Task: estimate the r²SCAN result for MnCo2Ga4 (P4/mmm) (remark: the magnetic order is undecided).
Answer: total magnetic moment per atom 0.00 μB per atom

Task: estimate the r²SCAN result for the (041) surface of HfAs (Cmcm).
Answer: surface energy γ 1.44 J/m^2

Q: What does HSE06 give for HP-CsB5O8?
A: The calculated bandgap is 7.61 eV.

Q: What does r2SCAN, harmonic give for Mo5B6 (Cmmm)?
A: The lowest zone-centre optical mode frequency calculated with r2SCAN (negative if imaginary) is 112 cm⁻¹, the r2SCAN wavenumber of the highest optical mode at Γ excluding the non-analytical term is 771 cm⁻¹, the r2SCAN frequency of the softest cell-doubling mode (imaginary shown as negative) is 71 cm⁻¹, the r2SCAN imaginary soft-mode frequency (most negative value, 0 if none) is 0 cm⁻¹, the highest phonon frequency calculated with r2SCAN is 785 cm⁻¹ and the first moment of the normalized r2SCAN phonon density of states is 406 cm⁻¹.

Task: estimate the r²SCAN result for the (211) surface of PdTl2 (I4/mcm).
Answer: surface energy γ 0.52 J/m^2

Q: What does r²SCAN give for the (10-11) surface of Sc4SbS3 (P63/mmc) (remark: on the first side of (10−11), next to Sc)?
A: The energy barrier for NH3 dissociation from the molecularly adsorbed state (r²SCAN) is 0.52 eV, the NH3 dissociated-state energy with the fragments next to each other (r2SCAN meta-GGA) is -3.33 eV and the r2SCAN transition-state energy for NH3 dissociation is -0.762 eV.

Task: estimate the a learned potential, harmonic, on a structure that the potential relaxed and DFT didn't result for Ba3RuO7 (P4/mbm).
Answer: lowest Γ-point optical phonon frequency from a machine-learned potential (negative if imaginary) -143 cm⁻¹, highest Γ-point phonon frequency without LO-TO splitting (machine-learning potential) 715 cm⁻¹, minimum phonon frequency over cell-doubling q-points with a machine-learned interatomic potential (negative values denote imaginary frequencies) -134 cm⁻¹, most negative phonon frequency (MLIP, 0 if no imaginary modes) -143 cm⁻¹ and maximum phonon frequency (machine-learning potential) 715 cm⁻¹

Task: estimate the r2SCAN+rVV10 result for PtGa3(NO2)4(NO3)16 (C2).
Answer: theoretical density 2.75 g/cc, energy relative to competing phases 29 meV/atom and atomisation energy per atom 3.77 eV/atom

Q: What does r²SCAN give for the (0001) surface of Lu2CoRu3 (R-3m)?
A: The surface energy γ is 2.09 J/m^2.

Task: estimate the r²SCAN result for a neutral Mg vacancy in Pr4Mg5Ge6 (Cmc21) (Mg-rich).
Answer: defect formation energy 1.44 eV

Q: What does r²SCAN give for an isolated Bi impurity in ordered Hf0.8Zr0.2C (I4/m)?
A: The solution energy of Bi is 6.21 eV, the dissolution energy of bismuth at saturation is 6.30 eV and the change in crystal volume on incorporating a single bismuth impurity is 24.2 Å^3.

Q: What does r²SCAN give for AgCd3 (P-6m2)?
A: The formation energy per atom is -0.03 eV/atom.
When AgCd3 (P63/mmc) is measured, the formation enthalpy is -20.6 kJ/mol (298 K).